Within PBEsol ΔSCF on r²SCAN+rVV10 geometries, a surface Ga atom (bonded to 3 N, and to O of the adsorbate; level with the adsorbate-free surface's top heavy atom; one of 2 alike) beside reacted HCOOH (split into CHO2 (on Ga) and H (on N)) on clean GaN(10-10) (surface coverage 1.01 nm⁻²) (remark: its lab check passed, but had no case like this; its calibration, in a metal, may not carry over; other products may be lower) is found to have a Ga 2p3/2 core-level binding energy (CLBE, from the surface's pre-adsorption vacuum level, aligned to one measured peak) of 1121.73 eV.